Simulation summary

isolated F⁰–Nb⁰ atom pair, vs. E_cm, classical scattering on the repulsive part of V(r), lowest state found by scalar-relativistic LDA (remark: not checked against measurements) => momentum-transfer cross section (at 100 eV) 2.65 Å², momentum-transfer cross section (at 300 eV) 1.64 Å², momentum-transfer cross section (at 1000 eV) 0.841 Å², momentum-transfer cross section (at 3000 eV) 0.382 Å²
isolated He⁰–Cl⁰ atom pair, vs. E_cm, classical scattering on the repulsive part of V(r), lowest state found by scalar-relativistic MP2 (remark: not checked against measurements) => momentum-transfer cross section (at 100 eV) 1.12 Å², momentum-transfer cross section (at 300 eV) 0.536 Å², momentum-transfer cross section (at 1000 eV) 0.178 Å², momentum-transfer cross section (at 3000 eV) 0.0514 Å²
an isolated pair of neutral O and La atoms, lowest electronic state found, classical scattering by the repulsive part of the potential, by centre-of-mass energy by scalar-relativistic Hartree-Fock (remark: not checked against measurements) => momentum-transfer cross section (at 100 eV) 3.06 Å², momentum-transfer cross section (at 300 eV) 1.93 Å², momentum-transfer cross section (at 1000 eV) 0.941 Å²
isolated As⁰–Au⁰ atom pair, vs. E_cm, classical scattering on the repulsive part of V(r), lowest state found by scalar-relativistic CCSD(T) (remark: not checked against measurements) => momentum-transfer cross section (at 100 eV) 4.81 Å², momentum-transfer cross section (at 300 eV) 3.18 Å², momentum-transfer cross section (at 1000 eV) 1.80 Å², momentum-transfer cross section (at 3000 eV) 0.994 Å²
isolated Br⁰–Cs⁰ atom pair, vs. E_cm, classical scattering on the repulsive part of V(r), lowest state found by scalar-relativistic LDA (remark: not checked against measurements) => momentum-transfer cross section (at 100 eV) 5.63 Å², momentum-transfer cross section (at 300 eV) 3.41 Å², momentum-transfer cross section (at 1000 eV) 1.83 Å², momentum-transfer cross section (at 3000 eV) 0.955 Å²
isolated S⁰–Xe⁰ atom pair, vs. E_cm, classical scattering on the repulsive part of V(r), lowest state found by scalar-relativistic LDA (remark: not checked against measurements) => momentum-transfer cross section (at 100 eV) 4.69 Å², momentum-transfer cross section (at 300 eV) 2.77 Å², momentum-transfer cross section (at 1000 eV) 1.37 Å², momentum-transfer cross section (at 3000 eV) 0.652 Å²
an isolated pair of neutral V and Tc atoms, lowest electronic state found, classical scattering by the repulsive part of the potential, by centre-of-mass energy by scalar-relativistic MP2 (remark: not checked against measurements; less sure, as one determinant describes the pair poorly; far from CCSD(T), as second order isn't enough) => momentum-transfer cross section (at 100 eV) 3.45 Å², momentum-transfer cross section (at 300 eV) 2.31 Å², momentum-transfer cross section (at 1000 eV) 1.34 Å², momentum-transfer cross section (at 3000 eV) 0.689 Å²
an isolated pair of neutral V and Au atoms, lowest electronic state found, classical scattering by the repulsive part of the potential, by centre-of-mass energy by scalar-relativistic Hartree-Fock (remark: not checked against measurements) => momentum-transfer cross section (at 100 eV) 4.44 Å², momentum-transfer cross section (at 300 eV) 2.79 Å², momentum-transfer cross section (at 1000 eV) 1.58 Å², momentum-transfer cross section (at 3000 eV) 0.858 Å²
isolated Mn⁰–Rh⁰ atom pair, vs. E_cm, classical scattering on the repulsive part of V(r), lowest state found by scalar-relativistic r²SCAN (remark: not checked against measurements) => momentum-transfer cross section (at 100 eV) 3.68 Å², momentum-transfer cross section (at 300 eV) 2.38 Å², momentum-transfer cross section (at 1000 eV) 1.36 Å², momentum-transfer cross section (at 3000 eV) 0.727 Å²
isolated Cl⁰–Pb⁰ atom pair, vs. E_cm, classical scattering on the repulsive part of V(r), lowest state found by scalar-relativistic MP2 (remark: not checked against measurements; less sure, as one determinant describes the pair poorly) => momentum-transfer cross section (at 3000 eV) 0.779 Å²
isolated F⁰–W⁰ atom pair, vs. E_cm, classical scattering on the repulsive part of V(r), lowest state found by scalar-relativistic LDA (remark: not checked against measurements) => momentum-transfer cross section (at 100 eV) 2.86 Å², momentum-transfer cross section (at 300 eV) 1.80 Å², momentum-transfer cross section (at 1000 eV) 0.968 Å², momentum-transfer cross section (at 3000 eV) 0.479 Å²
isolated B⁰–Xe⁰ atom pair, vs. E_cm, classical scattering on the repulsive part of V(r), lowest state found by scalar-relativistic Hartree-Fock (remark: not checked against measurements) => momentum-transfer cross section (at 100 eV) 3.15 Å², momentum-transfer cross section (at 300 eV) 1.66 Å², momentum-transfer cross section (at 1000 eV) 0.742 Å², momentum-transfer cross section (at 3000 eV) 0.307 Å²
isolated Ni⁰–Xe⁰ atom pair, vs. E_cm, classical scattering on the repulsive part of V(r), lowest state found by scalar-relativistic LDA (remark: not checked against measurements) => momentum-transfer cross section (at 100 eV) 4.25 Å², momentum-transfer cross section (at 300 eV) 2.76 Å², momentum-transfer cross section (at 1000 eV) 1.55 Å², momentum-transfer cross section (at 3000 eV) 0.822 Å²
an isolated pair of neutral Xe and La atoms, lowest electronic state found, classical scattering by the repulsive part of the potential, by centre-of-mass energy by scalar-relativistic Hartree-Fock (remark: not checked against measurements) => momentum-transfer cross section (at 100 eV) 7.15 Å², momentum-transfer cross section (at 300 eV) 4.24 Å², momentum-transfer cross section (at 1000 eV) 2.22 Å², momentum-transfer cross section (at 3000 eV) 1.16 Å²
isolated Mo⁰–Te⁰ atom pair, vs. E_cm, classical scattering on the repulsive part of V(r), lowest state found by scalar-relativistic PBE0 (remark: not checked against measurements) => momentum-transfer cross section (at 100 eV) 5.56 Å², momentum-transfer cross section (at 300 eV) 3.49 Å², momentum-transfer cross section (at 1000 eV) 1.91 Å², momentum-transfer cross section (at 3000 eV) 1.04 Å²
isolated Xe⁰–Hg⁰ atom pair, vs. E_cm, classical scattering on the repulsive part of V(r), lowest state found by scalar-relativistic r²SCAN (remark: not checked against measurements) => momentum-transfer cross section (at 100 eV) 6.12 Å², momentum-transfer cross section (at 300 eV) 3.99 Å², momentum-transfer cross section (at 1000 eV) 2.33 Å², momentum-transfer cross section (at 3000 eV) 1.30 Å²